compound; space group; method; calculated widest gap near the Fermi level [eV]; calculated gap between filled and empty levels [eV]
LiTl2GaF6; P-3m1; evGW@r2SCAN; 8.860; 8.860